DFT results

monoclinic hafnium dioxide (P21/c), defect pair of a F dopant on an O site and a La dopant on a Hf site, lowest-energy structure taken separately for each charge
functional: DFT-HSE06
remark: not checked against measurements
change in formation energy at a hydrostatic volume change of -1.5% (charge 0): 270 meV
change in formation energy at a hydrostatic volume change of +1.5% (charge 0): -289 meV
change in formation energy at -2% biaxial strain in the (001) plane (charge 0): 487 meV
change in formation energy at +2% biaxial strain in the (001) plane (charge 0): -540 meV
change in formation energy at -1% strain under uniaxial stress along [100] (charge 0): 93 meV
change in formation energy at +1% strain under uniaxial stress along [100] (charge 0): -105 meV